[MACE-MPA-0 (machine-learned potential)] HfRhGa (P-62m): bulk modulus = 156 GPa
[RPA@PBEsol] AlCoRuTa (Pmmm) (remark: doubtful: it includes the strain energy of another functional's geometry): formation energy = -0.43 eV/atom
[vdW-DF3-opt1] NiTa7 (I4/mmm): density of states within about 0.2 eV of the Fermi level = 0.748 states/eV per atom
[MACE-MPA-0 (machine-learned potential)] CaB2Se4 (Cccm), with the lattice vectors of CaB2S4: shear modulus (Hill average) = 42.66 GPa, Young's modulus (Hill average) = 109.5 GPa, Poisson's ratio (Hill average) = 0.283, longitudinal speed of sound in a polycrystal = 5.340 km/s, transverse speed of sound in a polycrystal = 2.939 km/s, elastic Debye temperature = 371.2 K